{"compound": "tetragonal AlPS₄", "space_group": "P-42c, tetragonal", "method": "r2SCAN+rVV10", "magnetization M [μB per atom]": 0.0}
{"compound": "tetragonal TaMn₂Al₅", "space_group": "I4/mmm, tetragonal", "method": "r²SCAN", "energy lowering from the most stable collinear to a spiral spin structure [meV per magnetic atom]": 0.0, "fraction of the spin-twist energy cost canceled by competing exchange interactions [%]": 50, "angular deviation δθ from collinearity for the nearest twisted spin pair in the magnetic spiral [degrees]": 0.00, "spin-spiral rotation angle per unit length [° per nm]": 0}
{"compound": "trigonal Ge₃Te₂Se", "space_group": "P-3m1, trigonal", "method": "r2SCAN+rVV10", "atomic volume [Å³ per atom]": 25}
{"compound": "cubic Sb", "space_group": "I-43m, cubic", "method": "r2SCAN+rVV10", "magnetization M [μB per atom]": 0.0}
{"compound": "rock salt GeSe", "method": "r²SCAN", "formation energy [eV/atom]": -0.1, "measured": "GeSe (Pnma): formation enthalpy -0.261 eV/atom (298.15 K, fluorine combustion calorimetry)"}
{"compound": "monoclinic Sn₅Te₆", "space_group": "C2/m, monoclinic", "method": "r2SCAN+rVV10", "formation energy [eV/atom]": -0.2}
{"compound": "orthorhombic Sm₂Os₂Al", "space_group": "Immm, orthorhombic", "method": "PBEsol with Hubbard-I f levels", "calculated Eg in the Hubbard-I limit (zero or 4f-level-limited) [eV]": 0.00}
{"compound": "tetragonal Ti₄MoC₄", "space_group": "I4/m, tetragonal", "method": "r²SCAN", "formation energy [eV/atom]": -0.8}
{"compound": "orthorhombic NiOsO₄", "space_group": "Cmmm, orthorhombic", "method": "r2SCAN+U", "magnetization M [μB per atom]": 0.0}
{"compound": "tetragonal ZrNi₄P₂", "space_group": "P4₂/mnm, tetragonal", "method": "r²SCAN", "formation energy [eV/atom]": -0.8}
{"compound": "tetragonal TiTa₂O₆", "space_group": "P4₂/mnm, tetragonal", "method": "r²SCAN", "magnetization M [μB per atom]": 0.0}
{"compound": "orthorhombic ScNiSi₃", "space_group": "Cmmm, orthorhombic", "method": "r²SCAN", "shear modulus μ [GPa]": 87, "Young's modulus of elasticity [GPa]": 216}